Formula; Symmetry; Theory; Mean atomic volume [Å³/atom]
KLaHf2O6; I-42m; r²SCAN; 13.6